Simulation summary

beta-gallium monosulfide in P6₃/mmc by HSE06@PBE => calculated lowest direct band-gap energy E_dir 2.445 eV [experimental value: smallest direct gap 3.05 eV (hexagonal)]
Al₃B₅As₈ in Pm by DFT (PBEsol) => DOS within ~0.4 eV of EF 0.237 states/eV per atom